Crystal	Case	Method	Remark	Ferroelectric switching barrier [meV per formula unit]	Energy difference between the reversed and initial states at fixed dopant positions [meV per formula unit]	Ps = ΔP/2 along the c axis [μC/cm2]
polar orthorhombic (Pca21) ZrO2 with La on 6.25% of the cation sites and Ta on 6.25% of the cation sites	(001) film, 0% biaxial strain, Zr28La2Ta2O64 SQS cell, homogeneous polarization switching via Pbcm with O crossing the cation planes	LDA	not checked against measurements	124.9	-0.7	67.7
Al,Cl-codoped polar orthorhombic Hf0.5Zr0.5O2 (Pca2₁) with Al on 6.25% of cation sites and Cl on 3.12% of anion sites	no applied stress, one quasirandom Hf15Zr15Al2O62Cl2 supercell, single-domain homogeneous reversal, Pbcm-mediated, O crossing from one side of the cation planes to the other	LDA	not checked against measurements	125.5	0.4	71.6
wurtzite Al0.75Sc0.25N with Si on 6.25% of the cation sites and compensating vacancies on 2.08% of the cation sites	(0001) film at +1% biaxial strain, one quasi-random Al32Sc12Si3N48 cell, uniform polarization reversal through the layered hexagonal structure	r²SCAN	not checked against measurements	235.5	0.0	111.4
polar orthorhombic (Pca21) ZrO2 with Sr on 6.25% of the cation sites and W on 6.25% of the cation sites	unstressed, a single quasi-random Zr28Sr2W2O64 supercell, uniform P reversal in which polar and spacer layers trade places	r2SCAN+rVV10	not checked against measurements	19.6	-6.4	52.0